First-principles data

Ta₄TiTl₃ (space group No. 65) / PET-OMat-S (machine-learned potential) / volume: 19.6 Å³ per atom
Ag2CrGaF8 (space group Cmmm), (010) surface, 7.6 Å film / HSE06 hybrid DFT / net magnetic moment: 0.25 μB per atom
Ba₅NbN₄F₂ (space group No. 38), substitutional O impurity at the N site (ON) (4-fold site), substituted fraction x = 1/16 / GGA-PBEsol / density of states within about 0.4 eV of the Fermi level: 0.250 states/eV per atom
Rb₂AgCl₇ (space group No. 12), (010) face, d_slab = 13.7 Å / DFT-LDA / ionization potential: 6.74 eV